compound	case	functional	remark	ΔE_ads prior to reaction (< 0 when bound) [eV]
amorphous SiO2 with 4.1 OH per nm²	etch step (*O)2SiF2 + H(g) → (*O)SiF2• + *OH (H• breaking the Si-O back bond, from the O side; once the site has reacted with 1 HF), at a site with one Si that starts bonded to F at 1.57, F at 1.58, O at 1.60 and O at 1.61 Å, whose 1.61 Å bond breaks, 1.45 nm² cell	rev-vdW-DF2//r2SCAN+rVV10	not checked against measurements; one patch of a glass that a learned potential made; one site of one small amorphous model; the surface is metastable, as it has a lower form	-0.11